{"compound": "beta-Ga2O3", "system": "beryllium replacing gallium paired with aluminum replacing gallium, net charge -1, at one Ga lattice position having 6 O atoms 1.94 to 2.07 Å away and another having 4 O atoms 1.84 to 1.87 Å away", "method": "r²SCAN", "Bader charge of Ga (one atom 4.1 Å from the defect's centre) [e]": 1.99}